InScO3 [R-3] by MACE-MPA-0 (machine-learned potential) → second-order elastic constant C44 70.23 GPa, ν (Hill average) 0.310, vL (polycrystal) 6.843 km/s, S-wave velocity of the polycrystalline material 3.591 km/s, θD from elastic constants 513.4 K
anti-Ruddlesden-Popper Ca4Sb2O [I4/mmm] by PBEsol → compression modulus 54 GPa